Simulation summary

| formula | system | theory | remark | result |
|---|---|---|---|---|
| amorphous organosilica (SiCOH) with a quarter of its siloxane linkages replaced by Si-CH$_{2}$-Si (represented by Si$_{32}$C$_{16}$O$_{48}$H$_{32}$) | one Xe atom | transition-state theory on rev-vdW-DF2 on r2SCAN+rVV10 geometries | not checked against measurements; the glass is a bond-switching model; uncertain by an order of magnitude or more; a real film may be far more permeable | log10 permeability in mol/(m s Pa) at 200 °C (dilute-gas limit, median of 5 cells) -30.9; log10 permeability in mol/(m s Pa) at 400 °C (dilute-gas limit, median of 5 cells) -25.9 |
| gas-phase reaction Ti(nPr)Cl3 → TiHCl3 + propene | - | r2SCAN-D4//PBE0-D3(BJ) | not checked against measurements | ΔH(298 K) of reaction 146.4 kJ/mol |
| aqueous cleavage of the Si-Si bond of Si(NH2)3-SiH3 (a cluster model of silicon-rich nitride) by HF | associative attack at 1 molar etchant, with 3 more water molecules included explicitly | r2SCAN-D4/SMD//B3LYP-D4 | this method missed its lab check; the change with temperature is unreliable; probably overstates the barrier, as another protonated group would leave first | log10 of the per-bond transition state theory rate in s⁻¹ at 80 °C in 1 M etchant 2.9 |
| aqueous half-reaction [MoO2F4]²⁻ + H⁺ + e⁻ ⇌ [MoOF4(OH)]²⁻ | - | r2SCAN-D4/SMD//B3LYP-D4 with no outer waters | the same calculation in ωB97M-V/SMD missed its lab check; the method's mean absolute error on like measurements is 0.26 V | standard reduction potential vs. SHE -0.18 V |